Task: estimate the r2SCAN+rVV10 result for monoclinic CsAuS3 (C2/c).
Answer: average Bader charge of Cs 0.84 e, average Bader charge of Au 0.04 e and average Bader charge of S -0.29 e

Q: What does r²SCAN give for La2O2(SeO3) (Pc)?
A: The average Bader charge of La is 2.15 e, the average Bader charge of Se is 2.03 e and the average Bader charge of O is -1.27 e.

Q: What does r²SCAN give for monoclinic Li2YPuS4 (P2/m)?
A: The average Bader charge of Li is 0.91 e, the average Bader charge of Y is 2.02 e, the average Bader charge of Pu is 1.81 e and the average Bader charge of S is -1.41 e.

Task: estimate the r²SCAN result for tetragonal Sc2HfIr3 (P4/mmm).
Answer: average Bader charge of Sc 1.64 e, average Bader charge of Hf 1.81 e and average Bader charge of Ir -1.69 e

Q: What does r2SCAN+U give for CaCuO2 (Cmmm)?
A: The average Bader charge of Ca is 1.54 e, the average Bader charge of Cu is 1.05 e and the average Bader charge of O is -1.30 e.

Q: What does r²SCAN give for tetragonal ThMgGe2 (I4/mmm)?
A: The average Bader charge of Th is 1.71 e, the average Bader charge of Mg is 1.50 e and the average Bader charge of Ge is -1.60 e.

Q: What does r²SCAN give for rhombohedral CaNi2CuGa4 (R-3m)?
A: The average Bader charge of Ca is 1.38 e, the average Bader charge of Ni is -0.51 e, the average Bader charge of Cu is -0.10 e and the average Bader charge of Ga is -0.06 e.

Q: What does r²SCAN give for tetragonal Ca2TaPt4Ga3 (P-4m2)?
A: The average Bader charge of Ca is 1.44 e, the average Bader charge of Ta is 1.34 e, the average Bader charge of Pt is -1.33 e and the average Bader charge of Ga is 0.37 e.

Q: What does r²SCAN give for orthorhombic Sc3Cu2Ga9 (Immm)?
A: The average Bader charge of Sc is 1.49 e, the average Bader charge of Cu is -0.44 e and the average Bader charge of Ga is -0.40 e.

Q: What does r2SCAN+rVV10 give for orthorhombic TlCuPaSe3 (Cmcm)?
A: The average Bader charge of Tl is 0.62 e, the average Bader charge of Cu is 0.31 e, the average Bader charge of Pa is 2.05 e and the average Bader charge of Se is -0.99 e.

Q: What does r²SCAN give for tetragonal TiVAu (P4/nmm)?
A: The average Bader charge of Ti is 1.17 e, the average Bader charge of V is -0.13 e and the average Bader charge of Au is -1.05 e.

Task: estimate the r²SCAN result for hexagonal Ba7Cu3 (P63mc).
Answer: average Bader charge of Ba 0.69 e and average Bader charge of Cu -1.58 e

Task: estimate the r²SCAN result for monoclinic FeRuPt6 (C2/m).
Answer: average Bader charge of Fe 1.02 e, average Bader charge of Ru 0.54 e and average Bader charge of Pt -0.26 e

Q: What does r2SCAN+rVV10 give for orthorhombic CsDy2Ag3Te5 (Cmcm)?
A: The average Bader charge of Cs is 0.77 e, the average Bader charge of Ag is 0.12 e, the average Bader charge of Dy is 1.78 e and the average Bader charge of Te is -0.94 e.

Task: estimate the r²SCAN result for tetragonal RuRhPt (I4mm).
Answer: average Bader charge of Ru 0.30 e, average Bader charge of Rh 0.01 e and average Bader charge of Pt -0.31 e

Task: estimate the r2SCAN+U result for rhombohedral Cs4MnF6 (R-3c).
Answer: average Bader charge of Cs 0.90 e, average Bader charge of Mn 1.62 e and average Bader charge of F -0.87 e

Task: estimate the r2SCAN+U result for KVP4O12 (C2/m).
Answer: average Bader charge of K 0.91 e, average Bader charge of V 2.08 e, average Bader charge of P 3.88 e and average Bader charge of O -1.54 e

Q: What does r2SCAN+rVV10 give for Rb3LaSc2Se6 (C2/m)?
A: The average Bader charge of Rb is 0.78 e, the average Bader charge of La is 1.84 e, the average Bader charge of Sc is 1.83 e and the average Bader charge of Se is -1.31 e.

Task: estimate the r2SCAN+rVV10 result for wurtzite InSb.
Answer: average Bader charge of In 0.54 e and average Bader charge of Sb -0.54 e

Task: estimate the r²SCAN result for cubic CaLaAuSn (F-43m).
Answer: average Bader charge of Ca 1.38 e, average Bader charge of La 1.46 e, average Bader charge of Au -1.31 e and average Bader charge of Sn -1.54 e

Q: What does r²SCAN give for CaV2O6 (Pmn21)?
A: The average Bader charge of Ca is 1.66 e, the average Bader charge of V is 2.26 e and the average Bader charge of O is -1.03 e.

Task: estimate the r2SCAN+U+rVV10 result for monoclinic CoVBr6 (C2/m).
Answer: average Bader charge of Co 1.11 e, average Bader charge of V 1.73 e and average Bader charge of Br -0.47 e

Task: estimate the r2SCAN+U result for Cs2KWF6 (R-3m).
Answer: average Bader charge of Cs 0.93 e, average Bader charge of K 0.87 e, average Bader charge of W 2.18 e and average Bader charge of F -0.82 e

Q: What does r²SCAN give for orthorhombic VFe3Rh4 (Pmma)?
A: The average Bader charge of V is 1.20 e, the average Bader charge of Fe is 0.63 e and the average Bader charge of Rh is -0.77 e.